Simulation summary

With MACE-MPA-0 (machine-learned potential), we obtain for tetragonal MnHfSc$_2$ (space group P4/mmm) a frequency of the lowest Γ-point optical mode (negative values denote imaginary frequencies) of 78.48 1/cm.

With DFT-r2SCAN, we obtain for K2NiF4-type rubidium tetrafluorozincate a low-frequency dielectric constant of 6.6.

With DFT-HSE06, we obtain for hexagonal gadolinium oxide an ω$_{max}$(Γ) of the simulation cell of 588.5 1/cm and a largest local magnetic moment (spin contribution) of 6.921 μB.

Calculations on GaAlSb2 (space group P21/m) with DFT-r2SCAN (remark: without LO-TO splitting) yield a top zone-centre optical mode of 329 1/cm.